Computed values

[GGA-PBE] strontium thioaluminate (Cccm): formation energy = -1.47 eV per atom
[GGA-PBEsol] ordered AgCl0.5Br0.5 (R-3m), neutral Ag self-interstitial (Ag_i), -1.5% equibiaxial strain in (0001) ∥ cubic {111}, supercell size: 28 atoms, pure elemental reservoirs (remark: doubtful: it includes the strain energy of another functional's geometry): formation energy = 1.29 eV
[DFT-LDA] InGaAlSb3 (P3m1), neutral Sb vacancy defect (VSb) (next to 3 Al and 1 Ga), pure-element reservoirs, 24-atom supercell (remark: doubtful: it includes the strain energy of another functional's geometry): formation energy = 3.39 eV
[GGA-PBEsol] CdSbS2Br(0 1 0) surface (C2/m), 5.9-Å-thick slab: mean distance to the nearest neighbour = 2.549 Å, distance between the film's outermost nuclei = 4.056 Å, shortest distance between two atoms = 2.353 Å